Simulation summary

[r2SCAN] Pt5Ni (Pm) (remark: doubtful): calculated band gap = 0.00 eV